Computed values

Crystal, Symmetry, Case, Method, Remark, Result, experiment
Al1 I1 Te1, "P2₁/c, monoclinic", -, r2SCAN, -, electron density-of-states effective mass 2.72 mₑ; effective electron mass mn* in the direction of lowest mass 0.62 mₑ; effective electron mass mn* in the direction of largest mass 3.82 mₑ; interband spacing to the next-higher band at the electron band edge 0.08 eV; hole density-of-states effective mass 2.12 mₑ; smallest principal effective mass of holes 1.21 mₑ, -
Pd1 S3 Si1, "Pmma, orthorhombic", -, HSE06, -, total magnetic moment per atom 0.00 μB per atom, -
In11 Sr3, "Immm, orthorhombic", -, r2SCAN, -, energy width of the hyperbolic regime 0.00 eV; chroma in the L*a*b* color space 2; L* 85; color coordinate a* -2; CIE b* -2; minimum plasma energy over polarizations 3.99 eV, -
P2 S6 Tl2, "Immm, orthorhombic", -, r2SCAN+rVV10, -, total magnetic moment per atom 0.00 μB per atom, -
Ag1 Cl3 Li2, "P-3m1, trigonal", -, "r2SCAN, at 300 K with vibrations", -, equilibrium volume at room temperature (r2SCAN + phonons) 19.18 A^3/atom, -
AuCu3-type ScIn3, Pm-3m, -, r2SCAN+rVV10, -, mass per unit volume 7.26 g/cm^3; energy above the lowest-energy combination of other phases -23 meV/atom; crystal binding energy relative to isolated atoms 3.45 eV atom⁻¹; electronic DOS g(EF) 0.51 per eV per atom, -
Li2LuPd2, I4/mmm, -, r2SCAN, -, mass per unit volume 7.69 g/cm^3; energy above the lowest-energy combination of other phases 68 meV/atom; crystal binding energy relative to isolated atoms 3.67 eV atom⁻¹; electronic DOS g(EF) 0.32 per eV per atom, -
Bi1 Pb1 Se4 Y1, "P2/m, monoclinic", -, r2SCAN+rVV10, -, total magnetic moment per atom 0.00 μB per atom, -
Al1 Co2 Sc1, "Fm-3m, cubic", -, r2SCAN, -, mean atomic volume 13.1 A^3/atom, -
Al1 Sc1 Se3, "Pm, monoclinic", -, rev-vdW-DF2, -, ΔEf -1.29 eV atom⁻¹, -
Pd1 Sn1 Y1, "P6₃mc, hexagonal", -, r2SCAN, -, ΔEf -0.95 eV atom⁻¹, -
La3 N1 Ru1, "Pnma, orthorhombic", -, r2SCAN, -, ΔEf -0.79 eV atom⁻¹, -
Ba1 Mg2 Rh1 Sr1, "Pmmn, orthorhombic", -, r2SCAN, -, ⟨σ_abs⟩/V over the 700–1350 nm band for a small sphere in H₂O 7.7 μm² per μm³; ⟨σ_abs⟩/V over the 400–700 nm band for a small sphere in H₂O 33.5 μm² per μm³, -
γ-tin difluoride, -, -, r2SCAN, -, total magnetic moment per atom 0.00 μB per atom, -
Ti2TaC3, Immm, -, r2SCAN, -, mean atomic volume 10.5 A^3/atom, -
Ca2 Ga1 Ge1, "Amm2, orthorhombic", -, r2SCAN, -, total magnetic moment per atom 0.00 μB per atom, -
Fe4 Sc1 Si2, "Pnnm, orthorhombic", -, r2SCAN, -, highest Γ-point phonon frequency without LO–TO splitting 424 cm^-1; minimum optical vibrational frequency 149 cm^-1; frequency of Sc vibrating in phase with its periodic images 206 cm^-1, -
Ge2 Li4 N6 Sr3, "C2/m, monoclinic", -, r2SCAN, -, total (electronic + ionic) dielectric constant 20.8, -
Ag3 Cl1 I2, "Imm2, orthorhombic", -, r2SCAN+rVV10 with independent particles and HSE06's gap, -, high-frequency dielectric constant ε∞ in the independent-particle approximation 4.37; spread in the absorption edge across light polarizations 0.05 eV; photovoltaic efficiency limit for an absorber thickness of 500 nm 12.1 %; α(589 nm) 0.00 per μm, -
stannous iodide, "C2/m, monoclinic", -, HSE06, -, computed bandgap energy 2.17 eV, band gap 2.4 eV
B1 Ca1 N1 Ni1, "P4/nmm, tetragonal", -, r2SCAN+rVV10, -, mean atomic volume 11.6 A^3/atom, -
Ag2 Li2 Pd1, "I4/mmm, tetragonal", -, r2SCAN, -, "electrical resistivity due to phonon scattering at room temperature in the direction of highest conductivity, calculated with r²SCAN 4.57 μΩ·cm", -
sodium zinc orthosilicate, "Pc, monoclinic", temperature: 300, r2SCAN, -, "maximum directional lattice thermal conductivity at room temperature from the Boltzmann transport equation with r2SCAN 6.78 W m⁻¹ K⁻¹; κL (avg., isotopically pure, 300 K, r2SCAN-BTE) 5.33 W m⁻¹ K⁻¹; r2SCAN BTE 4ph share of heat-carrying phonon scattering at room temperature 13 %; cutoff MFP giving half of the total lattice thermal conductivity at room temperature by the BTE with the r2SCAN meta-GGA 54.2 nm", -
orthorhombic bismuth metasilicate, "Cmc2₁, orthorhombic", -, r2SCAN, without LO-TO splitting, ω_max(Γ) 1031 cm^-1, -